Simulation summary

With LAK on r2SCAN geometries, we obtain for an In atom (bonded to 5 O; 3.48 Å from the defect) at an O vacancy with one H 2.8 Å away (charge -1; as H on metal; the missing O was bonded to 4 In; the metals nearest to the vacant site are In at 1.8 Å, In at 2.1 Å, In at 2.1 Å, In at 2.6 Å and In at 3.7 Å) in In2O3 in the amorphous state (remark: such values missed their lab check, which had only other elements; a learned potential made the glass; it may ionize in a larger cell; metals trap two of the electrons, and in HSE06 such forms are almost never as stable as charge +1) a ¹¹⁵In nuclear quadrupole coupling constant (C_Q) of -223 MHz. Calculations on an In atom (bonded to 6 O at 2.15 to 2.35 Å) in amorphous ternary oxide containing indium and zinc in a mole ratio of 2 to 1 (defect-free quenched configuration #5) with r²SCAN (remark: such values missed their lab check, which had only other elements; a learned potential made the glass) yield a ¹¹⁵In nuclear quadrupole coupling constant (C_Q) of -189 MHz and an electric-field-gradient (EFG) asymmetry η of 0.64. Calculations on an In atom (bonded to 6 O; 3.17 Å from the defect) at interstitial H (charge +1; as a hydroxyl; nearest metals Ga at 2.4 Å, In at 2.5 Å, Zn at 2.6 Å, Zn at 2.7 Å and In at 3.2 Å) in amorphous In-Ga-Zn-O (In:Ga:Zn = 2:1:3) with HSE06 on r2SCAN geometries (remark: such values missed their lab check, which had only other elements; a learned potential made the glass; includes a lasting rearrangement of the glass) yield a ¹¹⁵In nuclear quadrupole coupling constant (C_Q) of -213 MHz. With HSE06 on r2SCAN geometries, we obtain for an In atom (with a share of the trapped electrons; neighbours O at 2.10, 2.16 and 2.22 Å; nearest metal In at 2.90 Å; 1.87 Å from the defect) at an O vacancy (charge 0; the missing O was bonded to 3 In; nearest metals In at 1.9 Å, In at 1.9 Å, In at 2.5 Å, In at 3.0 Å and Ga at 3.4 Å) in amorphous In-Ga-Zn-O (In:Ga:Zn = 3:2:1) (remark: such values missed their lab check, which had only other elements; a learned potential made the glass) a ¹¹⁵In nuclear quadrupole coupling constant (C_Q) of 329 MHz and an electric-field-gradient (EFG) asymmetry η of 0.41. Calculations on an In atom (bonded to 6 O; 3.96 Å from the defect) at interstitial H (charge +1; as a hydroxyl; nearest metals Zn at 2.5 Å, In at 2.6 Å, In at 2.6 Å, In at 3.3 Å and Zn at 3.4 Å) in amorphous In-Ga-Zn oxide (In:Ga:Zn = 4:1:1) with LAK on r2SCAN geometries (remark: such values missed their lab check, which had only other elements; a learned potential made the glass) yield a ¹¹⁵In nuclear quadrupole coupling constant (C_Q) of 175 MHz. Calculations on an In atom (bonded to 6 O at 2.09 to 2.59 Å) in amorphous In-Zn oxide (In:Zn = 1:1) (defect-free, quenched sample 5) with r²SCAN (remark: such values missed their lab check, which had only other elements; a learned potential made the glass) yield a ¹¹⁵In nuclear quadrupole coupling constant (C_Q) of -238 MHz and an electric-field-gradient (EFG) asymmetry η of 0.36. Calculations on an In atom (bonded to 5 O; 3.49 Å from the defect) at an O vacancy with one H 4.0 Å away (charge -1; as H on metal; the missing O was bonded to 2 In and 2 Zn; the metals nearest to the vacant site are Ga at 1.6 Å, In at 1.6 Å, Zn at 2.1 Å, Ga at 3.2 Å and Zn at 3.4 Å) in amorphous In-Ga-Zn-O (In:Ga:Zn = 3:1:1) with r²SCAN (remark: such values missed their lab check, which had only other elements; a learned potential made the glass; it may ionize in a larger cell; metals trap two of the electrons, and in HSE06 such forms are almost never as stable as charge +1) yield a ¹¹⁵In nuclear quadrupole coupling constant (C_Q) of 185 MHz and an electric-field-gradient (EFG) asymmetry η of 0.22. Calculations on an In atom (bonded to 5 O; 3.73 Å from the defect) at an O vacancy holding one H (charge +1; as H on metal; the missing O was bonded to 2 In and 2 Zn; nearest metals Zn at 2.0 Å, In at 2.1 Å, In at 2.1 Å, Ga at 3.7 Å and Ga at 3.7 Å) in amorphous In-Ga-Zn-O (In:Ga:Zn = 5:1:6) with HSE06 on r2SCAN geometries (remark: such values missed their lab check, which had only other elements; a learned potential made the glass; includes a lasting rearrangement of the glass) yield a ¹¹⁵In nuclear quadrupole coupling constant (C_Q) of -71 MHz. With r²SCAN, we obtain for an In atom (bonded to 5 O at 2.06 to 2.22 Å) in amorphous In-Ga-Zn oxide (In:Ga:Zn = 5:1:3) (defect-free, quenched sample 6) (remark: such values missed their lab check, which had only other elements; a learned potential made the glass) a ¹¹⁵In nuclear quadrupole coupling constant (C_Q) of -178 MHz and an electric-field-gradient (EFG) asymmetry η of 0.66. Calculations on an In atom (bonded to 5 O; 3.94 Å from the defect) at an O vacancy holding one H (charge +1; as H on metal; the missing O was bonded to 3 In and 1 Zn; nearest metals In at 2.2 Å, In at 2.3 Å, Zn at 2.7 Å, In at 2.7 Å and Zn at 3.6 Å) in amorphous In-Ga-Zn oxide (In:Ga:Zn = 10:1:1) with LAK on r2SCAN geometries (remark: such values missed their lab check, which had only other elements; a learned potential made the glass) yield a ¹¹⁵In nuclear quadrupole coupling constant (C_Q) of 178 MHz. With r²SCAN, we obtain for an In atom (bonded to 5 O; to 6 O without the defect; 2.65 Å from the defect) at an O vacancy (charge 0; the missing O was bonded to 4 In; nearest metals In at 1.9 Å, In at 2.3 Å, In at 2.5 Å, In at 2.7 Å and Zn at 3.1 Å) in amorphous In-Zn oxide (In:Zn = 5:1) (remark: such values missed their lab check, which had only other elements; a learned potential made the glass; it may ionize in a larger cell) a ¹¹⁵In nuclear quadrupole coupling constant (C_Q) of 276 MHz and an electric-field-gradient (EFG) asymmetry η of 0.64. Calculations on an In atom (bonded to 5 O; 3.62 Å from the defect) at an O vacancy holding two H (charge 0; as two H on metals; the missing O was bonded to 2 In and 1 Ga; nearest metals Ga at 1.9 Å, In at 2.0 Å, In at 2.1 Å, In at 3.4 Å and In at 3.8 Å) in amorphous In-Ga oxide (In:Ga = 2:1) with LAK on r2SCAN geometries (remark: such values missed their lab check, which had only other elements; a learned potential made the glass; the structure isn't a minimum in HSE06; includes a lasting rearrangement of the glass) yield a ¹¹⁵In nuclear quadrupole coupling constant (C_Q) of 277 MHz.